O vacancy with added H near the interface of orthorhombic Hf0.5Zr0.5O2(100) on amorphous SiO2, 1.8 Å into the orthorhombic Hf0.5Zr0.5O2 from interface 1 by HISS (remark: one site in one model; shallow levels aren't counted; the passivant doesn't stay bonded at the defect; a nearby site is lower; a lower state of another sort isn't counted; includes a wider rearrangement of the stack; its depth differs with its charge) → stable charge state with the Fermi level at the VBM of orthorhombic Hf0.5Zr0.5O2 3 e, most stable charge state for E_F at the conduction band minimum of orthorhombic Hf0.5Zr0.5O2 -1 e